1. wurtzite ZnO in P63mc, N on O's site next to a vacancy of O, charge +2, Cs symmetry: r²SCAN average N–Zn bond length over 2 bonds to the defect N 1.898 Å, total spin magnetic moment 1 μB